{"formula": "Ba2HoSbO6", "sg": "Fm-3m", "case": "-1.5% biaxial strain in the (001) plane", "xc": "r2SCAN", "remark": "not the ground state", "net moment [μB/atom]": 0.40}